DFT results

orthorhombic Pt2LuSi (Pnma), structure relaxed with r2SCAN, axes chosen so that a > b > c | GGA-PBEsol | ⟨v_F⟩ 4.30 ×10⁵ m/s